Calculated properties

According to rev-vdW-DF2, SiHCl$_2$ on Mo(321) (remark: this method missed its lab check) has a ΔE$_f$ (vs. HCl(g), SiH$_4$(g), H$_2$(g)) of -4.46 eV.
At the ωB97M-V//ωB97X-D3(BJ) level, the gas-phase dissociative ionization e⁻ + TaEtCl2 → TaCl2⁺ + C2H5 + 2 e⁻ (remark: not checked against measurements; a ground state's spin is unsure) shows a thermochemical onset at 0 K of 10.64 eV.
According to r2SCAN+rVV10//rev-vdW-DF2, the dissociation of adsorbed MoOCl$_2$ into adsorbed MoOCl and Cl on Mo/Si-terminated tetragonal MoSi$_2$(110) (remark: this method puts whole depositions too far uphill) has a reaction energy for separately adsorbed reactants and products of 0.05 eV.
According to DFT-r2SCAN, a Zn atom (bonded to 3 O; to 4 O without the defect; 1.49 Å from the defect) at an O vacancy (charge 0; the missing O was bonded to 4 Zn; nearest metals Zn at 1.5 Å, Zn at 1.5 Å, Zn at 1.8 Å, Ga at 2.9 Å and Zn at 3.0 Å) in a-GaZnO (Ga:Zn = 1:2) (remark: not checked against measurements; a learned potential made the glass; with the core hole its sign may differ) has an initial-state Zn 1s core-level binding energy shift relative to the Zn average in the defect-free film of 0.40 eV and a change in the atom's initial-state Zn 1s binding energy on introducing the defect of 0.45 eV.
According to rev-vdW-DF2, a 5-layer stack of BN in Ab Ca Bc Ca Ac stacking (stacking order: bottom → top, anions: uppercase) (remark: not checked against measurements) has a mean on-site electrostatic potential of layer 2 with respect to that of layer 1 (layers labeled from the bottom) of -108.1 mV, a mean on-site electrostatic potential of layer 3 with respect to that of layer 2 (layers labeled from the bottom) of -135.0 mV, a mean on-site electrostatic potential of layer 4 with respect to that of layer 3 (layers labeled from the bottom) of 132.9 mV and a mean on-site electrostatic potential of layer 5 with respect to that of layer 4 (layers labeled from the bottom) of -24.2 mV.
At the r2SCAN+rVV10 level, bis(cyclopentadienyl)cobalt adsorbed on a full inhibitor layer of aniline (bound by aniline → C6H6N* + ½ H2; 5.4 per nm²), less one molecule per cell, on clean copper (111) surface (lateral cell area: 1.48 nm²) shows a closest H···C contact, H of the molecule to C of an inhibitor of 2.64 Å, a Δz of the precursor's Co from the undisturbed layer's top heavy atom, positive above it of 3.0 Å and a q$_{Bader}$ of the adsorbed molecule of 0.30 e.
At the DFT-PBEsol level, cubic zinc-blende GaN with 33.3% of the cations substituted by Er (unstressed, disorder represented by a single Ga$_{32}$Er$_{16}$N$_{48}$ quasirandom cell) (remark: the same calculation in HSE06 missed its lab check; 4f levels left out) shows a calculated E$_{gap}$ (counting any defect levels) of 1.79 eV.
At the DFT-HSE06 level, an N dangling bond (back-bonded to two Si) near the SiO$_2$/Si$_3$N$_4$ interface (distance from interface 2 into the amorphous Si$_3$N$_4$: 3.7 Å) (remark: one site in one model; a metastable level; the glass itself may hold the carrier; the defect moves or rebonds away from this site; this method missed its lab check) shows a +2/+1 trap level above the valence band edge of amorphous Si$_3$N$_4$ of 0.75 eV and a +1/0 trap level above the valence band edge of amorphous Si$_3$N$_4$ of 0.57 eV.
At the DFT-PBEsol level, interstitial F in a stack of orthorhombic Hf0.5Zr0.5O2 between W(001) electrodes with 6.0 more O per nm² (distance to the outermost electrode plane 2.5 Å, interface 1, sheet density 7.5×10¹³ cm⁻²) (remark: one site in one model; the defect moves or rebonds away from this site; includes a wider rearrangement of the stack; only its sign was checked against measurements) shows an electron injection barrier shift (positive = EWF increase) of 0.13 eV.
According to r2SCAN + spin-orbit coupling + Boltzmann transport with a constant mean free path, β-YAl$_3$ (space group R$\bar{3}$m) (crystal structure from r2SCAN) (remark: not checked against measurements) has a Δρ$_⊥$/ρ$_0$ (orbital, averaged over three axes, Bλ = 100 T·nm) of 2.7 %, a Δρ$_⊥$/ρ$_0$ (orbital, averaged over three axes, Bλ = 1000 T·nm) of 66 %, an orbital LMR at B × MFP = 100 T nm (mean of three axes) of 1.4 % and an orbital LMR at B × MFP = 1000 T nm (mean of three axes) of 35 %.
According to r2SCAN+rVV10, single Li atom on freestanding pristine monolayer 1T-PtSe$_2$ (at the energy maximum along the penetration reaction coordinate) has an E$_{def}$(sheet) of 2.43 eV.
According to PBEsol on r2SCAN geometries, Co migration by the vacancy mechanism in RuTi (space group Pm-3m) (on Ti's site, paired with a vacancy of Ti) (remark: the same calculation in r2SCAN missed its lab check; an upper bound) has an activation energy for diffusion with a frozen-in vacancy concentration of 2.93 eV.
According to a collision-limit estimate on CCSD(T)//PBE0-D3(BJ), the gas-phase reaction AsH2(vinyl) → AsH2 + vinyl (remark: not checked against measurements) has a log₁₀ of the upper-bound high-pressure-limit rate coefficient in s⁻¹ at 200 °C of -14.3, a log₁₀ of the upper-bound high-pressure-limit rate coefficient in s⁻¹ at 300 °C of -8.6 and a log₁₀ of the upper-bound high-pressure-limit rate coefficient in s⁻¹ at 400 °C of -4.6.
At the PBE0-D3(BJ)//ωB97X-D3(BJ) level, the gas-phase dissociative ionization e⁻ + SiHEt → SiH⁺ + C2H5 + 2 e⁻ (remark: not checked against measurements) shows a thermochemical onset at 0 K of 10.96 eV.
At the PBEsol on HSE06 geometries level, Fe on Si's site in beta-Si3N4 (space group P63/m) (charge -1, spin 5/2, about Cs symmetry, nucleus: Si with 4 N at 1.68 to 1.75 Å, 3.05 Å from the atom with the most spin, mean of 2 alike) (remark: the isotropic part lacks core polarization) shows an isotropic HFCC of ²⁹Si of -4.75 MHz and an anisotropic HF interaction constant b for ²⁹Si (defined by A∥ = a + 2b) of -0.60 MHz.
At the rev-vdW-DF2 level, F atom transfer from adsorbed SiClF$_2$ to the Si-terminated NbSi$_2$(10$\bar{1}$2) surface, leaving SiClF* shows a transition-state F–Si bond length for the bond being broken of 2.13 Å, a transition-state imaginary-mode wavenumber with immobile slab atoms, sign dropped of 58 cm^-1, a net Bader charge of the adsorbate at the transition state of -0.82 e and a ZPE(TS) − ZPE(reactant state) of -0.02 eV.